Compound	Symmetry	Case	Theory	Remark	Result
TiNbO4	I-4m2	+3.6% biaxial strain in the (001) plane	PBE	-	volume 13 Å³/atom
monoclinic ordered W₀.₅Mo₀.₅O₃	P2₁, #4	uniaxial [100] strain of +2.25%, laterally clamped	PBEsol	doubtful: a control may not isolate what it is meant to, or may not be quite as described	hole mass (harmonic mean over directions) 1.747 m_e; energy relative to the unstrained cell 2.541 meV/atom; uniaxial stress, positive in tension 2.869 GPa
monoclinic NbRe₃	P2/m, #10	-	PBEsol	-	mean distance from the Re site to its 8 nearest neighbours 2.708 Å
Hf4C3N	R-3m	+0.5% biaxial strain in the (0001) plane	PET-OMAD-S (machine-learned potential)	-	energy relative to the unstrained cell 0.872 meV/atom; mean in-plane stress, positive in tension 2.325 GPa
trigonal GaB₃N₂As₂	P3m1, #156	-	PET-OMAD-S (machine-learned potential)	-	bulk modulus 169 GPa
Li2BiSbTe4	Pmma	-	SevenNet-l3i5 (machine-learned potential)	-	lowest optical phonon at the zone centre (negative if imaginary) -116.3 cm⁻¹
PtHgIn	P3m1	P3m1 order with 67% unlike pairs	LDA	-	density of states within about 0.4 eV of the Fermi level 0.399 states/eV per atom
HfSiCSn	P3m1	-	PET-OMat-S (machine-learned potential)	doubtful: the cell's symmetry or starting geometry may have kept it from a lower structure	formation energy 0.5 eV/atom
orthorhombic ordered AlP₀.₂₅Sb₀.₇₅	Pmm2, #25	+2% (001) biaxial strain	revPBE+D3	-	electron effective mass 0.21 m_e
tetragonal V₂O₅ (vanadia)	I4/mmm, #139	constrained to the Ta₂O₅ lattice	PBEsol	-	mean distance to the nearest neighbour 1.908 Å; mean distance from the V site to its 5 nearest neighbours 1.918 Å
cubic ZrSiO₄ (zirconium orthosilicate)	F4̄3m, #216	-	r²SCAN	doubtful	hole mass (harmonic mean over directions) 2.086 m_e
rhombohedral HfZr₂NbO₈	R3̄m, #166	at 5 gigapascals	r2SCAN+rVV10	-	volume 10 Å³/atom